DFT results

- (11$\bar{2}$0) GeSiCSn surface (space group No. 160), thickness t = 3.8 Å: PBEsol (remark: doubtful: it includes the strain energy of another functional's geometry) surface energy γ 0.91 J m⁻²
- (001) beta-TaNO surface (space group No. 14), thickness t = 5.1 Å: PBE surface energy γ 1.32 J m⁻²
- calcium strontium oxide (CaSrO$_4$) (space group No. 97), (100) surface plane, thickness t = 12.1 Å: PBEsol surface energy γ 1.01 J m⁻²
- (010) SiGe$_2$N$_4$ surface (space group No. 11), thickness t = 4.5 Å: WC (remark: doubtful: it includes the strain energy of another functional's geometry) surface energy γ 2.42 J m⁻²
- (100) intermetallic TaNbRu$_2$ surface (space group No. 10), thickness t = 9.0 Å: PET-OMat-S (machine-learned potential) surface energy γ 2.15 J m⁻²
- BaAg2S2 (space group P-3m1), (11-20) surface, 4.4 Å film: SevenNet-0 (machine-learned potential) surface energy γ 0.34 J m⁻²
- B2 AgSc (space group Pm-3m), (110) surface, 7.2 Å film: WC (remark: doubtful: it includes the strain energy of another functional's geometry) surface energy γ 1.42 J m⁻²
- alpha-MgH2 (space group P42/mnm), (100) surface, 9.0 Å film: r2SCAN+D3(BJ) (remark: doubtful: it includes the strain energy of another functional's geometry) surface energy γ 0.78 J m⁻²
- (11$\bar{2}$0) intermetallic FeCo$_3$ surface (space group No. 187), thickness t = 3.7 Å: CHGNet 0.3.0 (machine-learned potential) surface energy γ 1.83 J m⁻²
- InAlBAs3 (space group P3m1), (11-20) surface, 5.9 Å film: MACE-MPA-0 (machine-learned potential) surface energy γ 0.19 J m⁻²
- (11$\bar{2}$0) TlAlSSe surface (space group No. 160), thickness t = 5.5 Å: PBE (remark: doubtful: it includes the strain energy of another functional's geometry) surface energy γ 0.06 J m⁻²
- tungsten titanium oxide (WTiO$_4$) (space group No. 14), (001) surface plane, thickness t = 4.9 Å: PBEsol surface energy γ 1.02 J m⁻²